DFT results

According to r2SCAN+rVV10, the etch step (*O)3SiF + FNO(g) → (*O)2SiF2 + *ONO (FNO breaking the Si-O back bond) on hydroxylated (101) surface of α-cristobalite SiO₂ with 4.9 single silanol groups nm⁻² (1.63 nm² cell) has a bond distance of the new Si–F bond in the final state of 1.57 angstrom and a bond distance of the new O–N bond in the final state of 1.57 angstrom.